DFT results

crystal, space group, system, method, remark, result
delta1-molybdenum mononitride, -, "Zn(Mo) center, 12.5% Zn-doped", MS0, -, average DOS within approximately ±0.4 eV of the Fermi level 0.418 states/eV per atom
Ta4IrCo, No. 124, "neutral V(Co) center, supercell of 24 atoms", r²SCAN, -, average DOS within approximately ±0.4 eV of the Fermi level 0.882 states/eV per atom
CoAl6Si2, P31m, "Ni substituting for Si, 1 in 12", GGA-PBEsol, -, average DOS within approximately ±0.4 eV of the Fermi level 0.273 states/eV per atom
UAgCu4, F-43m, -, PBEsol+SOC, not the ground state, average DOS within approximately ±0.4 eV of the Fermi level 1.149 states/eV per atom; maximum spin magnetic moment on a single atom 1.116 μ_B; largest single-atom μ_orb (magnitude) 2.476 μ_B
Y2PdGa7, P-4m2, "neutral Ga-on-Y antisite, 30-atom cell", r²SCAN, -, average DOS within approximately ±0.4 eV of the Fermi level 0.285 states/eV per atom
W3MoGe2Si6, No. 12, "neutral V(Si) center (next to 3 Ge, 2 Si and 5 W), supercell of 36 atoms", r²SCAN, -, average DOS within approximately ±0.4 eV of the Fermi level 0.291 states/eV per atom
Ta3Mo2, P4/mmm, "neutral O interstitial, 40-atom cell", SG4, -, average DOS within approximately ±0.4 eV of the Fermi level 0.764 states/eV per atom
MoPd2, No. 139, "Cu(Pd) center, substituted fraction x = 1/18", GGA-PBEsol, -, average DOS within approximately ±0.4 eV of the Fermi level 0.723 states/eV per atom